[r2SCAN] ZrRh2Zn (P4/mmm): ε″ (interband, 0.5 eV) = 11, ε″ (interband, 0.75 eV) = 12, ε″ (interband, 1 eV) = 24, ε″ (interband, 1.25 eV) = 27, ε″ (interband, 1.5 eV) = 34, ε″ (interband, 2 eV) = 27
[r2SCAN+rVV10] tetragonal NaAg5Cl8 (I-4): ε″ (interband, 3 eV) = 0.18, ε″ (interband, 5 eV) = 1.3
[r2SCAN] FeRhAu (Cmcm): ε″ (interband, 0.5 eV) = 82, ε″ (interband, 0.75 eV) = 47, ε″ (interband, 1 eV) = 42, ε″ (interband, 1.25 eV) = 39, ε″ (interband, 1.5 eV) = 32, ε″ (interband, 2 eV) = 24
[r2SCAN] orthorhombic Y4CS3 (Cmmm): ε″ (interband, 3 eV) = 3.5, ε″ (interband, 5 eV) = 4.8
[r2SCAN] LaScRhSi2 (I-4m2): ε″ (interband, 3 eV) = 15, ε″ (interband, 5 eV) = 9.3
[r2SCAN] orthorhombic Mn5Rh (Cmmm): ε″ (interband, 0.5 eV) = 24, ε″ (interband, 0.75 eV) = 27, ε″ (interband, 1 eV) = 29, ε″ (interband, 1.25 eV) = 28, ε″ (interband, 1.5 eV) = 27, ε″ (interband, 2 eV) = 25
[r2SCAN] tetragonal RhPtGa2 (P4/mmm): ε″ (interband, 3 eV) = 13, ε″ (interband, 5 eV) = 7.5
[r2SCAN] hexagonal Ba2Sr3In5Sn (P-6m2): ε″ (interband, 0.5 eV) = 24, ε″ (interband, 0.75 eV) = 25, ε″ (interband, 1 eV) = 37, ε″ (interband, 1.25 eV) = 44, ε″ (interband, 1.5 eV) = 25, ε″ (interband, 2 eV) = 21
[r2SCAN] hexagonal Mg2Cu3Ge (P6_3/mmc): ε″ (interband, 3 eV) = 14, ε″ (interband, 5 eV) = 5.6
[r2SCAN] tetragonal Ca5InGa4 (P4/mmm): ε″ (interband, 0.5 eV) = 12, ε″ (interband, 0.75 eV) = 12, ε″ (interband, 1 eV) = 13, ε″ (interband, 1.25 eV) = 17, ε″ (interband, 1.5 eV) = 20, ε″ (interband, 2 eV) = 11
[r2SCAN] tetragonal Sc4MgAg (P4/mmm): ε″ (interband, 0.5 eV) = 64, ε″ (interband, 0.75 eV) = 37, ε″ (interband, 1 eV) = 29, ε″ (interband, 1.25 eV) = 21, ε″ (interband, 1.5 eV) = 17, ε″ (interband, 2 eV) = 18
[r2SCAN] tetragonal MgNiRuP2 (I-4m2): ε″ (interband, 3 eV) = 9.9, ε″ (interband, 5 eV) = 9.8
[r2SCAN] 6H-perovskite NaBa3Ru2O9: ε″ (interband, 3 eV) = 4.0, ε″ (interband, 5 eV) = 1.1
[r2SCAN] tetragonal Sc5IrGa2 (I4/mcm): ε″ (interband, 3 eV) = 11, ε″ (interband, 5 eV) = 7.6
[r2SCAN] La4Cu2O (I4/mmm): ε″ (interband, 3 eV) = 8.4, ε″ (interband, 5 eV) = 4.7
[r2SCAN] tetragonal La4S7 (I-42m): ε″ (interband, 3 eV) = 1.9, ε″ (interband, 5 eV) = 7.9
[r2SCAN] Y4Mg2C (Cmmm): ε″ (interband, 0.5 eV) = 40, ε″ (interband, 0.75 eV) = 32, ε″ (interband, 1 eV) = 31, ε″ (interband, 1.25 eV) = 25, ε″ (interband, 1.5 eV) = 19, ε″ (interband, 2 eV) = 15
[r2SCAN] tetragonal V4FeRu (P4/mmm): ε″ (interband, 3 eV) = 27, ε″ (interband, 5 eV) = 9.7
[r2SCAN] V3Ru4Ga (Pmmm): ε″ (interband, 0.5 eV) = 38, ε″ (interband, 0.75 eV) = 29, ε″ (interband, 1 eV) = 28, ε″ (interband, 1.25 eV) = 33, ε″ (interband, 1.5 eV) = 39, ε″ (interband, 2 eV) = 39
[r2SCAN] cubic V3Mn (Pm-3n): ε″ (interband, 0.5 eV) = 89, ε″ (interband, 0.75 eV) = 83, ε″ (interband, 1 eV) = 60, ε″ (interband, 1.25 eV) = 53, ε″ (interband, 1.5 eV) = 52, ε″ (interband, 2 eV) = 29
[r2SCAN] monoclinic La3Ru2Si4 (C2/m): ε″ (interband, 3 eV) = 13, ε″ (interband, 5 eV) = 9.1
[r2SCAN] CrNi6Rh (P-6m2): ε″ (interband, 3 eV) = 14, ε″ (interband, 5 eV) = 6.7
[r2SCAN] rhombohedral RuPt (R-3m): ε″ (interband, 0.5 eV) = 171, ε″ (interband, 0.75 eV) = 108, ε″ (interband, 1 eV) = 63, ε″ (interband, 1.25 eV) = 62, ε″ (interband, 1.5 eV) = 74, ε″ (interband, 2 eV) = 33
[r2SCAN] ScZnInSn (Pmmm): ε″ (interband, 3 eV) = 14, ε″ (interband, 5 eV) = 7.7
[r2SCAN] orthorhombic BaIr4Ge6 (Fmm2): ε″ (interband, 3 eV) = 19, ε″ (interband, 5 eV) = 11
[r2SCAN] LaRuPtGa2 (P4/nmm): ε″ (interband, 0.5 eV) = 45, ε″ (interband, 0.75 eV) = 37, ε″ (interband, 1 eV) = 38, ε″ (interband, 1.25 eV) = 35, ε″ (interband, 1.5 eV) = 33, ε″ (interband, 2 eV) = 20
[r2SCAN] hexagonal AcAuZn (P6_3/mmc): ε″ (interband, 3 eV) = 4.8, ε″ (interband, 5 eV) = 6.9
[r2SCAN+rVV10] monoclinic CuAuSe2 (C2/m): ε″ (interband, 3 eV) = 3.6, ε″ (interband, 5 eV) = 11
[r2SCAN] Pd12P5 (I4/m): ε″ (interband, 0.5 eV) = 57, ε″ (interband, 0.75 eV) = 35, ε″ (interband, 1 eV) = 25, ε″ (interband, 1.25 eV) = 26, ε″ (interband, 1.5 eV) = 24, ε″ (interband, 2 eV) = 18
[r2SCAN] orthorhombic Mg5AgIn2 (Imm2): ε″ (interband, 3 eV) = 6.1, ε″ (interband, 5 eV) = 1.1
[r2SCAN] ScCu5Sn2 (P4/mmm): ε″ (interband, 0.5 eV) = 55, ε″ (interband, 0.75 eV) = 34, ε″ (interband, 1 eV) = 28, ε″ (interband, 1.25 eV) = 35, ε″ (interband, 1.5 eV) = 42, ε″ (interband, 2 eV) = 21
[r2SCAN] AlB2-type ZrB2 (P6/mmm): ε″ (interband, 3 eV) = 14, ε″ (interband, 5 eV) = 8.3